Calculated properties

| Formula | Space group | Method | Formation enthalpy [eV/atom] |
|---|---|---|---|
| NbMo₅ | Cmmm | r2SCAN | -0.1 |
| Ce₂Co₁₂Ge₇ | P6̄ | r2SCAN | -0.2 |